First-principles data

[r²SCAN] TaWMo2 (P2/m, monoclinic), +2% biaxial strain in the (001) plane: lattice constant a = 2.830 Å, lattice constant b = 4.579 Å, lattice constant c = 5.216 Å, density = 13.91 g/cm³, mean distance to the nearest neighbour = 2.728 Å, shortest distance from Mo to its first shell of neighbours = 2.727 Å